Task: estimate the r2SCAN+U+rVV10 result for CsCuFe2Cl8 (C2/m).
Answer: theoretical Eg (direct) 0.74 eV

Q: What does r2SCAN+rVV10 give for Cs3SnCl7 (P4/mbm)?
A: The theoretical Eg (direct) is 2.86 eV and the theoretical E_gap with SO coupling is 2.83 eV.

Q: What does GW (G0W0 from r2SCAN) give for GeSiS4 (I-4)?
A: The theoretical Eg (direct) is 4.40 eV, the Z_VBM is 0.76, the renormalisation factor Z at the conduction-band minimum is 0.79, the theoretical E_gap with SO coupling is 4.17 eV and the theoretical spin-orbit-corrected direct band-gap energy is 4.39 eV.

Q: What does DFT-HSE06 give for Bi2Sn2S5 (P-3m1)?
A: The theoretical Eg (direct) is 0.81 eV, the theoretical E_gap with SO coupling is 0.31 eV and the theoretical spin-orbit-corrected direct band-gap energy is 0.49 eV.

Q: What does DFT-HSE06 give for Na2AgPmBr6 (R3) (remark: 4f levels left out)?
A: The theoretical Eg (direct) is 4.59 eV.

Q: What does DFT-HSE06 give for Cu2GeO3 (Imm2)?
A: The theoretical Eg (direct) is 1.44 eV, the theoretical E_gap with SO coupling is 1.30 eV and the theoretical spin-orbit-corrected direct band-gap energy is 1.42 eV.

In experiments on VO2 (phase not stated), the band gap is 0.67 eV (semiconducting state, below transition).
Q: What does GW (G0W0 from r2SCAN) give for VO2 (C2/m)?
A: The theoretical Eg (direct) is 1.09 eV, the theoretical E_gap with SO coupling is 0.64 eV, the abs(E_VBM↑ − E_VBM↓) is 2.73 eV, the CBM splitting between the two spin channels is 0.48 eV, the Z_VBM is 0.65 and the renormalisation factor Z at the conduction-band minimum is 0.65.

Q: What does DFT-HSE06 give for cadmium hexafluorozirconate (Fm-3m)?
A: The theoretical Eg (direct) is 8.60 eV and the theoretical E_gap with SO coupling is 8.17 eV.